compound & symmetry & case & method & result & experimental value \\
\hline
CsMo$_{3}$Te$_{3}$ & - & (10$\bar{1}$0)-oriented slab, thickness t ≈ 9 Å & PBEsol & cell length a 4.569 Å; lattice parameter b 10.09 Å; average distance from each atom to its closest neighbor 2.852 Å; thickness excluding van der Waals radii 5.963 Å & - \\
ordered In$_{0.75}$Al$_{0.25}$As & Cm & - & r²SCAN & cell length a 7.345 Å; lattice parameter b 4.241 Å; c-axis lattice parameter 27.86 Å & - \\
Ag3TeSe4 & Pmn21 & - & r²SCAN & cell length a 8.788 Å; lattice parameter b 7.290 Å; c-axis lattice parameter 6.987 Å; density 5.692 g/cc; average distance from each atom to its closest neighbor 2.605 Å; minimum atomic pair distance r$_{min}$ 2.591 Å & - \\
Fe$_{4}$Co$_{4}$Ni$_{5}$ & I4/m & - & r²SCAN & cell length a 8.972 Å; c-axis lattice parameter 3.562 Å & - \\
MgSnSb2 & I-42d & Ca substituting for Mg, 1 in 10 & r²SCAN & cell length a 6.613 Å; c-axis lattice parameter 12.91 Å; mean dopant–neighbour distance over the 4 closest atoms 3.045 Å; atomic volume change ΔΩ/Ω$_{0}$ 1.457 % & - \\
HgZn4S5 & I-4 & - & r²SCAN & cell length a 8.669 Å; c-axis lattice parameter 5.502 Å & - \\
Ta$_{2}$MoZn$_{2}$ & P4/mbm & - & r²SCAN & cell length a 6.755 Å; c-axis lattice parameter 3.447 Å; mean bond length at the Zn site for 9-fold coordination 2.624 Å & - \\
Heusler ScNi$_{2}$Al & - & - & r²SCAN & cell length a 6.007 Å; density 5.801 g/cc; average distance from each atom to its closest neighbor 2.601 Å; minimum atomic pair distance r$_{min}$ 2.601 Å & a = 5.99 Å (MnCu2Al type) \\